DFT results

Q: What does DFT (PBEsol) give for ordered Ta₀.₅Nb₀.₅ (#11)?
A: The formation energy is 0.00 eV/atom.

Task: estimate the r2SCAN+D3(BJ)+SOC result for Ta3NbC4 (Pm-3m).
Answer: formation energy -0.73 eV/atom

Q: What does PET-OMat-S (machine-learned potential) give for Mg6SnAs (Amm2)?
A: The formation energy is -0.11 eV/atom.

Q: What does MACE-MPA-0 (machine-learned potential) give for ordered Ge₀.₅Sn₀.₅TaC (#156)?
A: The formation energy is 0.27 eV/atom.

Q: What does r2SCAN+D4 give for ordered CsBr₀.₇₅Cl₀.₂₅ (#229)?
A: The formation energy is -2.19 eV/atom.

Task: estimate the SevenNet-l3i5 (machine-learned potential) result for BiTi₂LaO₆ (#155).
Answer: formation energy -2.63 eV/atom

Task: estimate the DFT (PBE) result for Pd₅PtFe₆ (#123).
Answer: formation energy -0.09 eV/atom

Task: estimate the DFT (PBEsol) result for Ta₅Ge₃ (#140).
Answer: formation energy -0.41 eV/atom

Q: What does MACE-MPA-0 (machine-learned potential) give for PdMn₅ (#164)?
A: The formation energy is 0.03 eV/atom.

Task: estimate the PET-OMat-S (machine-learned potential) result for PbHgAuP₂ (#8).
Answer: formation energy -0.02 eV/atom

Q: What does rev-vdW-DF2 give for ordered GaTe₀.₅Se₀.₅ (#156)?
A: The formation energy is -0.42 eV/atom.

Q: What does DFT (r2SCAN) give for ordered K₁.₅Na₀.₅TeO₃ (#147)?
A: The formation energy is -1.66 eV/atom.